A15 Mo3Ge (Pm-3n) by PET-OMat-S (machine-learned potential) -> volume 15.2 Å³/atom